DFT results

Compound	Symmetry	System	Method	Remark	Result
Ti5Se4	I4/m	Fe at the Ti position (FeTi) (12-fold site), site fraction 1/15	r²SCAN+rVV10	-	density of states within about 0.4 eV of the Fermi level 0.653 states/eV per atom; spin polarisation near the Fermi level -0.83 %; net spin moment of the cell 1.81 μB; largest spin moment on one atom 2.614 μB
Cu2HfBr6	R-3	neutral Hf vacancy, 36-atom cell	rev-vdW-DF2	-	net spin moment of the cell 4 μB; largest spin moment on one atom 0.308 μB
ScAuAl	P-62c	-	HSE06	-	density of states within about 0.4 eV of the Fermi level 0.339 states/eV per atom
Au2Ag7Ga2	C2/m	(010) surface plane, film thickness 4.0 Å	r²SCAN+SOC	doubtful: it includes the strain energy of another functional's geometry	surface energy 1.08 J/m²